Simulation summary

Within r2SCAN meta-GGA, a Zn atom (bonded to 4 O; 3.81 Å from the defect) at an O vacancy holding one H (charge -1; as H on metal; the missing O was bonded to 4 In; nearest metals In at 1.7 Å, In at 2.2 Å, In at 2.3 Å, In at 2.6 Å and In at 3.7 Å) in amorphous In-Ga-Zn-O (In:Ga:Zn = 5:1:6) (remark: such values missed their lab check; a learned potential made the glass; it may ionize in a larger cell; metals trap two of the electrons, and in HSE06 such forms are almost never as stable as charge +1) is found to have a quadrupole coupling C_Q of ⁶⁷Zn of -19.7 MHz and a field-gradient asymmetry η of 0.61.